First-principles data

With PBE+D3(BJ), we obtain for a free-standing 2D crystal of TiSbSe2Te2 [Pm] (1 layer) a heat of formation of -0.36 eV per atom.

With DFT-r2SCAN, we obtain for defect stannite HgIn2Te4 a Voigt–Reuss–Hill shear modulus of 14.12 GPa, an isotropic Young's modulus in the Voigt–Reuss–Hill (VRH) scheme of 36.01 GPa, a second-order elastic constant C11 of 39.42 GPa, a second-order elastic constant C12 of 25.32 GPa, a second-order elastic constant C13 of 18.83 GPa and a second-order elastic constant C33 of 36.56 GPa. As measured, HgIn2Te4 (I-42m) has a C11 of 43.1 GPa (defect stannite, single crystal, ultrasonic pulse superposition), a C12 of 25.4 GPa (defect stannite, single crystal, 77 K or room temperature, ultrasonic pulse superposition), a C13 of 21.8 GPa (defect stannite, single crystal, 77 K or room temperature, ultrasonic pulse superposition) and a C33 of 44.7 GPa (defect stannite, single crystal, ultrasonic pulse superposition).

Calculations on a (10-10) slab of W2MoN3 [P-62m] (12.9 Å film) with DFT-PBE yield a workfunction of 4.56 eV.

With DFT-PBEsol, we obtain for the neutral As self-interstitial (As_i) in NaMgAs [P4/nmm] (48-atom cell) (remark: doubtful) a total magnetic moment per cell of 0.342 μ_B and a max. atomic spin moment m_s of 0.049 μ_B.

With r²SCAN+rVV10, we obtain for a (0001) slab of Mn3Sn [P6_3/mmc] (6.4 Å film) a magnetic moment per atom of 2.45 μ_B/atom.

With DFT-PBEsol, we obtain for CsBiO3 [Pm-3m] a lattice constant a of 4.334 angstrom, a crystal density of 7.953 g/cc, a ⟨d_NN⟩ of 2.347 angstrom and a mean separation ⟨d⟩ between cesium and its 12 closest neighbors of 3.065 angstrom.

With PW91, we obtain for a (11-20) slab of ordered FeSe0.5Te0.5 [P-6m2] (5.8 Å film) a magnetic moment per atom of 0.94 μ_B/atom.

With HSE06@PBE, we obtain for a (11-20) slab of ordered CdS0.5Se0.5 [R3m] (4.2 Å film) an electron affinity χ of 3.58 eV.

Calculations on a free-standing 2D crystal of delta-gallium selenide (3 layers) with rev-vdW-DF2 yield an effective mass of electrons of 0.13 m₀.

Calculations on Pb at the In position (Pb_In) (site 2 of 5) in In5AlAs6 [P1] (1 in 10) with DFT-PBEsol (remark: doubtful: it includes the strain energy of another functional's geometry) yield a ΔE_sub of 1.12 eV.

Calculations on TiSiS4 [P-4m2] with PBE+D3(BJ) yield an atomic volume of 21.5 Å3/atom.

With r²SCAN+D4, we obtain for a neutral In vacancy defect (v_In) in InGaSbBi [R3m] (28-atom cell, from the pure elements) (remark: doubtful: it includes the strain energy of another functional's geometry) a formation energy E_f of 1.20 eV.

With DFT-PBEsol, we obtain for a thin film exposing the (010) face of tantalum pentoxide (about 13 Å thick, with S for the outermost O) a ⟨d_NN⟩ of 2.026 angstrom, a thickness t measured between outermost atomic centres of 12.94 angstrom and a nearest-neighbour distance from a substitution site to the rest of the slab of 2.232 angstrom.

Calculations on Nb at the Mo position (Nb_Mo) in MoReS2Te2 [Imm2] (1 in 4) with DFT-r2SCAN yield a lattice constant a of 7.008 angstrom, a unit-cell parameter b of 7.413 angstrom, a cell length c of 10.36 angstrom, an average of the 3 shortest interatomic distances from the doping site of 2.380 angstrom and a change in average atomic volume of 1.138 %.

With DFT-PBE, we obtain for Au substituting for Pd in IrPdGe [P4/nmm] (1 in 8) a DOS near E_F (about ±0.4 eV) of 0.607 states/eV per atom.

With PBE+D3(BJ), we obtain for a (1 1 0) slab of SrCaSbI [P4/mmm] (6.6 Å film) an electron affinity χ of 3.04 eV.

With DFT-r2SCAN, we obtain for TaW2N3 [R32] (under +2% of biaxial strain in the (0001) plane) a DOS near E_F (about ±0.4 eV) of 0.455 states/eV per atom.

Calculations on ordered Na0.25Li0.75F [Pm-3m] with DFT-r2SCAN yield an atomic volume of 9.3 Å3/atom.

Calculations on Ba2PbAs2 [Cmc2_1] with MACE-MPA-0 (machine-learned potential) yield a minimum optical phonon frequency ω_min at the Γ point (imaginary modes negative) of 37.20 cm⁻¹.

Calculations on a (11-20) slab of AgAl [R-3m] (7.3 Å film) with DFT-PBE (remark: doubtful: it includes the strain energy of another functional's geometry) yield a γ_surf of 0.75 J m-2.

Calculations on a free-standing 2D crystal of MoSeTe [P6_3mc] (3 layers) with DFT-HSE06 (remark: doubtful: the run may have ended in a false, metastable or unconverged electronic or spin state) yield an electron affinity χ of 3.28 eV.

Calculations on RuCoNiAl [F-43m] with DFT-PBEsol yield a calculated bandgap energy of 0.00 eV.

With DFT-PBEsol, we obtain for Cu at the Mg position (Cu_Mg) (site 2 of 2) in ordered Mg0.8Zn0.2O [C2/m] (1 in 20) a total magnetic moment per cell of 1 μ_B and a max. atomic spin moment m_s of 0.589 μ_B.

With PBE+D3(BJ), we obtain for a (0001) slab of LiMg2 [P6_3/mmc] (22.7 Å film) a DOS near E_F (about ±0.2 eV) of 0.438 states/eV per atom.